First-principles data

When an O atom (bonded to 2 In and 2 Ga; 3.01 Å from the defect) at an O vacancy (charge 0; the missing O was bonded to 1 In, 1 Ga and 2 Zn; nearest metals Zn at 1.7 Å, Zn at 1.7 Å, Ga at 1.7 Å, In at 2.4 Å and In at 3.4 Å) in amorphous InGaZnO4 (cooled at 270 K/ps) is calculated with r2SCAN meta-GGA (remark: such values missed their lab check; a learned potential made the glass; includes a lasting rearrangement of the glass), the C_Q(¹⁷O) is 2.13 MHz and the electric field gradient asymmetry parameter is 0.66.